{"compound": "ordered ZnSe0.125Te0.875", "space_group": "P3m1", "system": "-3% isotropic strain within the (10-10) plane", "method": "r²SCAN", "lowest q = 0 optical phonon frequency ν_opt (minus sign if imaginary) [1/cm]": 19.97}
{"compound": "Rb3SO4F", "space_group": "P-43m", "method": "HSE06", "remark": "without LO-TO splitting", "highest phonon wavenumber at q = 0 (without LO–TO splitting) [1/cm]": 1101}
{"compound": "ScIr2Pb", "space_group": "Fm-3m", "method": "r2SCAN+rVV10", "average volume per atom [Å3/atom]": 17.4}
{"compound": "InSbSe4", "space_group": "C2/m", "method": "optB88-vdW", "computed bandgap [eV]": 0.00}
{"compound": "ordered Zr0.25Ti0.75S2", "space_group": "R-3m", "method": "LDA", "average volume per atom [Å3/atom]": 18.8}
{"compound": "Pb6CdSe7", "space_group": "I4/mmm", "method": "AM05", "computed lowest direct band-gap energy E_dir [eV]": 0.596}
{"compound": "In2TeSeH2", "space_group": "P-6m2", "method": "GGA-PBEsol", "lowest q = 0 optical phonon frequency ν_opt (minus sign if imaginary) [1/cm]": 32.76}
{"compound": "PbTiAlSnO6", "space_group": "Pm", "method": "GGA-PBEsol", "average DOS within approximately ±0.4 eV of the Fermi level [states/eV per atom]": 0.213}
{"compound": "NbAuAl", "space_group": "I4mm", "method": "WC", "E_f [eV/atom]": -0.32}
{"compound": "Li2TlAsBr6", "space_group": "R-3", "system": "in the Li2TlSbBr6 lattice", "method": "GGA-PBEsol", "lowest q = 0 optical phonon frequency ν_opt (minus sign if imaginary) [1/cm]": 26.91}
{"compound": "HfPt3Zr4N2", "space_group": "Fmmm", "method": "MACE-MPA-0 (machine-learned potential)", "remark": "doubtful: it relaxed to a cell whose proportions differ from the given one's by over 8%", "lowest q = 0 optical phonon frequency ν_opt (minus sign if imaginary) [1/cm]": -60.56}
{"compound": "K2Li2SeTe", "space_group": "P4mm", "method": "HSE06", "computed lowest direct band-gap energy E_dir [eV]": 3.241}
{"compound": "B19 NbPt", "method": "HSE06", "remark": "without LO-TO splitting", "highest phonon wavenumber at q = 0 (without LO–TO splitting) [1/cm]": 210}
{"compound": "CsLaIn2Br6", "space_group": "R3", "method": "HISS", "average volume per atom [Å3/atom]": 43.8}
{"compound": "NbFe4Pd", "space_group": "F-43m", "method": "MACE-MPA-0 (machine-learned potential)", "remark": "without LO-TO splitting", "highest phonon wavenumber at q = 0 (without LO–TO splitting) [1/cm]": 224}
{"compound": "CrFe2Pd2", "space_group": "I4/mmm", "system": "at a pressure of 4.5 GPa", "method": "GGA-PBEsol", "remark": "doubtful; without LO-TO splitting", "highest phonon wavenumber at q = 0 (without LO–TO splitting) [1/cm]": 259}